Simulation summary

We ran r2SCAN meta-GGA on ZnP2 in P43212 and found that its total magnetic moment per atom is 0.00 Bohr magnetons per atom.
We ran r2SCAN meta-GGA on intermetallic HgSn5 in P6/mmm, no. 191 and found that its total magnetic moment per atom is 0.00 Bohr magnetons per atom.
We ran r2SCAN meta-GGA on LiAgBr2 in P4/mmm and found that its total magnetic moment per atom is 0.00 Bohr magnetons per atom.
When Cs6OSe2 in Fm-3m, no. 225 is calculated with HSE06+D3, the total magnetic moment per atom is 0.00 Bohr magnetons per atom.